Computed values

DFT (LDA) predicts that a neutral missing Ti atom (site 1 of 3) in rubidium hexatitanate (Rb2Ti6O13) (C2/m) (42-atom simulation cell) has a net spin moment of the cell of 2 μB and a largest spin moment on one atom of 0.992 μB.